Q: What does r²SCAN give for a C_{N} center in AcN (P6_3mc) (site fraction 1/24)?
A: The substitution energy is 3.68 eV.

Task: estimate the GGA-PBE result for an Ag_{Au} center in MnAu2 (I4/mmm) (site fraction 1/18).
Answer: density of states within about 0.4 eV of the Fermi level 0.355 states/eV per atom, spin polarisation near the Fermi level -5.88 %, net spin moment of the cell 35.81 μB and largest spin moment on one atom 3.882 μB

Task: estimate the r²SCAN result for the (11-20) surface of GaAlBAs3 (P3m1) (3.8 Å film).
Answer: mean distance to the nearest neighbour 2.188 Å, distance between the film's outermost nuclei 2.627 Å and shortest distance between two atoms 1.977 Å

Q: What does r²SCAN give for S substituting for Sb (site 2 of 2) in Ga3As2Sb (P3m1) (1 in 6)?
A: The substitution energy is -0.45 eV.